Simulation summary

PBEsol on HSE06 geometries gives S on N's site next to a vacancy of Al in wurtzite AlN [P63mc] (charge -1, spin 1/2, about C1 symmetry, nucleus: N with 4 Al at 1.88 to 1.90 Å, 2.89 Å from the atom with the most spin, the lower in isotropic coupling's size of 2 such) a ¹⁴N isotropic hyperfine coupling constant of 2.64 MHz, a ¹⁴N anisotropic hyperfine constant b (A∥ = a + 2b) of 2.15 MHz, a ¹⁴N nuclear quadrupole coupling constant of -0.04 MHz and a Voronoi atomic spin population ρ of 0.039 electrons.
hybrid DFT (HSE06) gives O on N's site next to a vacancy of B in BN [F-43m] (charge +1, spin 3/2, about C3v symmetry, nucleus: N with 3 B at 1.53 Å, with the most spin, mean of 3 alike) (remark: a state with opposed spins is lower; not HSE06's ground state) a ¹⁴N isotropic hyperfine coupling constant of 13.8 MHz, a ¹⁴N anisotropic hyperfine constant b (A∥ = a + 2b) of 13.1 MHz, a ¹⁴N nuclear quadrupole coupling constant of 3.49 MHz, an asymmetry parameter η of 0.00, a Voronoi atomic spin population ρ of 0.760 electrons and a site-projected net spin of s character (PAW sphere) of 0.024 electrons.
PBEsol on HSE06 geometries gives C on N's site next to Si on N's site in beta-Si3N4 [P63/m] (charge +1, spin 1/2, on the N site with 3 Si at a mean 1.73 Å and the N site with 3 Si at a mean 1.73 Å, about C1 symmetry, nucleus: N with 3 Si at 1.70 to 1.76 Å, 2.81 Å from the atom with the most spin) (remark: this charge is never the stable one) a ¹⁴N isotropic hyperfine coupling constant of 9.89 MHz, a ¹⁴N anisotropic hyperfine constant b (A∥ = a + 2b) of 5.24 MHz, a ¹⁴N nuclear quadrupole coupling constant of -1.57 MHz and a Voronoi atomic spin population ρ of 0.098 electrons.
hybrid DFT (HSE06) gives the N-Ga pair (N_{O}–Ga_{Zr}) in m-ZrO2 (charge +1, spin 1/2, on the O site with 3 Zr at a mean 2.09 Å, about C1 symmetry, nucleus: N with 1 O at 1.38 Å, 1 Ga at 1.93 Å and 2 Zr at 2.23 to 2.95 Å, part of the defect and with the most spin) (remark: this charge is never the stable one) a ¹⁴N isotropic hyperfine coupling constant of 34.5 MHz, a ¹⁴N anisotropic hyperfine constant b (A∥ = a + 2b) of 41.1 MHz, a ¹⁴N nuclear quadrupole coupling constant of -5.69 MHz, an asymmetry parameter η of 0.72, a Voronoi atomic spin population ρ of 0.785 electrons and a site-projected net spin of s character (PAW sphere) of 0.022 electrons.
PBEsol on HSE06 geometries gives the F-Ca pair (F_{i}–Ca_{Ga}) in wurtzite GaN [#186] (charge -1, spin 1/2, about C1 symmetry, nucleus: N with 4 Ga at 1.94 to 1.96 Å, 2.72 Å from the atom with the most spin) a ¹⁴N isotropic hyperfine coupling constant of 9.87 MHz, a ¹⁴N anisotropic hyperfine constant b (A∥ = a + 2b) of 5.62 MHz and a Voronoi atomic spin population ρ of 0.109 electrons.